First-principles data

Within transition-state theory on rev-vdW-DF2//r²SCAN+rVV10, the reaction O-H* + MoO2Cl2 → O-MoO2Cl* + HCl (first ligand exchange) on TiN(111), with a full layer of O in the places of the next N, and H on one O in three (surface cell area 0.93 nm²) (remark: r2SCAN+rVV10 missed its lab check on barriers; the path was followed in a higher electronic state) is found to have a common logarithm of the rate constant in s⁻¹ for the adsorbed reactant to cross the barrier at 400 °C of 7.5.
The etch step NF3(g) → F (on 1 Ir) + NF2 (on 1 Ir) (NF3 breaking its N-F bond) on unpassivated IrO2(110) surface (surface unit cell of 1.20 nm²) was studied in rev-vdW-DF2//r²SCAN+rVV10 (remark: not checked against measurements; a structure isn't fully relaxed; its electronic state is in doubt), where its reaction energy from the separated reactants to the product equals -3.24 eV.
Within PBE0-D3(BJ)/SMD//B3LYP-D4 with 12 explicit outer waters, H⁺ dissociation from aqueous [NbOF2(OH)2(H2O)]⁻ to form [NbOF2(OH)3]²⁻ (remark: the same calculation in ωB97M-V/SMD missed its lab check; the method's mean absolute error on like measurements is 2.2 log units) is found to have a −log₁₀ Ka (T = 25 °C) of 7.3.
the elementary step MoCl4* + SiCl3* → MoCl3* + SiCl4* on Si-terminated Mo3Si(110) was studied in RPBE//rev-vdW-DF2 (remark: further bonds break past the saddle), where its activation barrier with respect to the separately adsorbed reactants equals 1.40 eV.
Within DD-PBE0 on r²SCAN+rVV10 geometries, a perovskite SrTiO3 supercell of 8 formula units with 2 Ti replaced by Y and 1 O removed (lowest-energy configuration found, zero stress, space group P1) (remark: not checked against measurements) is found to have a calculated energy gap of 4.91 eV.
Within harmonic transition-state theory on rev-vdW-DF2, the reaction Rh(CH3C(O)CC(CH3)O)(acac)2* → Rh(acac)2* + CH3C(O)CC(CH3)O* on Al/Rh-terminated RhAl(110) (acac: acetylacetonate) (remark: this method missed its lab check on barriers; the barrier may be too low, as DFT didn't follow the whole path; the barrier may be far too high, as the path may not begin at the reactant's lowest pose; the saddle is mainly another motion than the bond's breaking) is found to have a base-10 logarithm of the per-site reverse rate constant in s⁻¹ at 300 °C and unit coverages of 3.5.
An O vacancy holding one H (charge 0; as H on metal; the missing O was bonded to 1 Ga and 3 Zn; nearest metals Zn at 1.7 Å, Zn at 1.9 Å, Zn at 2.3 Å, Ga at 2.7 Å and Zn at 3.3 Å) in Ga-Zn-O in the amorphous phase (Ga:Zn at. ratio 1:2) was studied in HSE06 (remark: not checked against measurements; a learned potential made the glass), where its relative energy referenced to the average of the two adjacent charge states (if positive, not stable at any Fermi level) equals 1.07 eV.
An O atom (bonded to 2 In and 1 Ga; 3.57 Å from the defect) at interstitial H (charge +1; as a hydroxyl; nearest metals In at 2.6 Å, In at 2.7 Å, Ga at 3.0 Å, Ga at 3.1 Å and Zn at 3.1 Å) in amorphous InGaZnO4 of low density (5.24 g/cm³) was studied in LAK on r²SCAN geometries (remark: such values missed their lab check; a learned potential made the glass), where its C_Q(¹⁷O) equals 4.89 MHz.
Within LAK on r²SCAN geometries, a Zn atom (bonded to 5 O; 2.47 Å from the defect) at interstitial H (charge -1; as a hydroxyl; nearest metals Zn at 2.5 Å, Ga at 2.5 Å, In at 2.7 Å, In at 2.8 Å and Ga at 3.0 Å) in amorphous oxide with a metal composition of In:Ga:Zn = 3:2:1 (remark: such values missed their lab check; a learned potential made the glass; metals trap two of the electrons, and in HSE06 such forms are almost never as stable as charge +1) is found to have a ⁶⁷Zn quadrupole coupling constant (C_Q) of -16.7 MHz.
Within HSE06 (relaxed in HSE06), H_i in a-In-Ga-Zn-O (In:Ga:Zn = 1:2:1) (remark: a learned potential made the glass; not checked against measurements; only 14 of 32 sites gave a value; in r2SCAN it would probably ionise first at some sites; a larger cell would probably lower r2SCAN's barrier at some sites) is found to have a SD over sites of the lowest one-hop barrier from H on a metal to a hydroxyl, charge state -1 of 0.33 eV.
An In atom (neighbours O at 2.10, 2.11, 2.14, 2.19 and 2.33 Å; nearest metal Zn at 2.90 Å; 1.91 Å from the defect) at an O vacancy (charge +1; the missing O was bonded to 2 In, 1 Ga and 1 Zn; nearest metals In at 1.7 Å, In at 1.9 Å, Ga at 2.2 Å, Zn at 3.0 Å and Ga at 3.4 Å) in amorphous In-Ga-Zn oxide (In:Ga:Zn = 3:1:2) was studied in LAK on r²SCAN geometries (remark: not checked against measurements; a learned potential made the glass; it may ionize in a larger cell; the isotropic part lacks core polarization; this form is never the stable one in HSE06), where its a_iso(¹¹⁵In) equals 918 MHz, its ¹¹⁵In hyperfine coupling tensor principal component (smallest in magnitude) equals 868 MHz, its ¹¹⁵In hyperfine coupling tensor principal component (intermediate in magnitude) equals 871 MHz and its principal ¹¹⁵In hyperfine coupling constant of greatest magnitude equals 1015 MHz.
B-substituted wurtzite Al0.67Sc0.33N (8.33% cation-site substitution) ((0001) growth plane, +3% biaxial strain, disorder represented by a single quasi-random Al28Sc16B4N48 supercell) was studied in LDA (remark: not checked against measurements), where its basal-plane static dielectric constant at fixed strain equals 11.01 and its static dielectric tensor component ε33 at fixed strain equals 21.84.
C-substituted HfO2 (monoclinic, P21/c) with a C cation fraction of 3.12% (relaxed lattice parameters and positions (zero stress), one Hf31CO64 SQS, no configurational averaging) was studied in HSE06 on r²SCAN+rVV10 geometries (remark: not checked against measurements), where its highest occupied state relative to that of the ferroelectric Pca2_1 phase (anion alignment) equals 0.00 eV and its conduction band minimum relative to that of the polar Pca21 phase (aligned at the anions) equals 0.07 eV.
the gas-phase dissociative ionization e⁻ + SiH2(PMe3) → SiH(PMe3) + H⁺ + 2 e⁻ was studied in ωB97M-V//ωB97X-D3(BJ) (remark: not checked against measurements), where its Eth (thermochemical, 0 K) equals 16.73 eV.
Within GGA-PBEsol, polar o-ZrO2 with 6.25% of the cations replaced by Ge ((001) epitaxial film, biaxial strain of +2%, alloy modelled by one Zr30Ge2O64 SQS, spatially uniform switching by oxygen transit through the metal planes, via Pbcm) (remark: the same calculation in r2SCAN+rVV10 missed its lab check; real films switch at far lower fields) is found to have an intrinsic coercive field from the maximum slope of the switching path, forward of 18.5 MV/cm and an intrinsic switching field from the maximum slope of the energy path, backward of 18.7 MV/cm.
the aqueous conversion of [Ru(P2O7)(H2O)4]⁻ (octahedral, doublet, ligand bound by 2 phosphoryl O) to [Ru(H2P2O7)(OH)2(H2O)2]⁻ (octahedral, doublet, ligand bound by 2 phosphoryl O, protonated at phosphoryl O ×2) (balanced by liquid water; ligand, in any protonation state: pyrophosphate) was studied in LC-ωPBE-D3(BJ)/SMD//B3LYP-D4 with no outer waters (remark: not checked against measurements), where its standard ΔG at 25 °C equals 1.8 kJ/mol.
Within GGA-PBEsol, the band of the rock of SiH3 bonded to Ge (2 modes per cell) at the reacting site after the step SiH3CH3(g) → SiH3* + CH3* (at the two atoms of one dimer (bare Ge and bare Ge)) on otherwise H-covered Si(001)-2×1 (2.4 nm² cell) (remark: the product may have lower forms) is found to have an intensity-weighted band centre (harmonic) of 476 cm-1.
H on C's site in 3C-SiC (space group F-43m) (in the growth that favours it most, with chemical potentials relative to the elements of -0.71 eV for H and -0.59 eV for C) was studied in r²SCAN with HSE06 band edges (remark: an unsure finite-size correction; not checked against measurements), where its defect formation energy at the valence band maximum (q = +3) equals 1.05 eV.
Within B2GP-PLYP-D3(BJ)//ωB97X-D3(BJ), dissociative electron ionisation of an isolated SnOBr molecule into SnBr⁺, atomic oxygen and 2 outgoing electrons (remark: not checked against measurements) is found to have an Eth (thermochemical, 0 K) of 10.32 eV.
the aqueous speciation reaction [Hf(OH)4(H2O)2] + C2H5NO2 = [Hf(C2H4NO2)(OH)3(H2O)2] + H2O (ligand, in any protonation state: acetohydroxamate) was studied in ωB97M-V/SMD//B3LYP-D4 with 12 explicit outer waters plus a DLPNO-CCSD(T) correction found without them (remark: not checked against measurements, and ωB97M-V/SMD's mean absolute error on binding constants is 1.8 log units), where its decadic logarithm of Keq at 25 °C equals 8.1.
Within PBE0-D3(BJ)//ωB97X-D3(BJ), the gas-phase ligand exchange RhH(CO)4 + SiH2Cl2 → RhCl(CO)4 + SiH3Cl (remark: not checked against measurements; part of the path wasn't followed, so the barrier may be higher) is found to have an activation enthalpy at 298 K relative to the separated reactants on the singlet surface of 142.5 kJ/mol.
Within rev-vdW-DF2, CH3C(CH)(CH3)NH2 adsorbed on the Rh(111) surface (remark: this method missed its lab check) is found to have a formation energy E_f with respect to gaseous CH4, NH3 and H2 of 1.92 eV.
an intermediate in the gas-phase ligand-exchange reaction SiF4 + Al(CH3)2Cl → SiClF3 + Al(CH3)2F (total spin 0, having both the existing and the new bonds) was studied in ωB97M-V//ωB97X-D3(BJ) (remark: not checked against measurements), where its relative enthalpy at 298 K (vs. separated reactants) equals 8.4 kJ/mol.
the C interstitial at the coincidence-lattice interface between RuAl(110) and Ti(0001) (one impurity atom per 1.26 nm² at the lowest-energy interstitial site, commensurate at 10:18 surface unit cells, relative rotation 5.3°, Ti slab under -2.2% and -4.2% strain) was studied in r²SCAN (remark: not checked against measurements; an idealized interface, with no sites tried inside the Ti), where its solute segregation energy from a bulk interstitial position in RuAl (negative for binding) equals -1.59 eV.